CaZrSiGeO7 (space group P1); LDA; volume 12.6 Å³/atom
SnCl3 (space group C2/m), at 6 GPa; r2SCAN+D3(BJ) (remark: doubtful: the cells may differ in a second way, such as a distortion that only some of them made, so their differences needn't come from the stated change); lowest optical phonon at the zone centre (negative if imaginary) 13.66 cm⁻¹
CaMgZn2Al (space group I-4m2), +1.5% biaxial strain in the (001) plane, other dimensions held; PBEsol; calculated band gap 0.00 eV
ordered Sn1.5GeSi0.5N4 (space group R3m); HSE12; calculated smallest direct gap 2.353 eV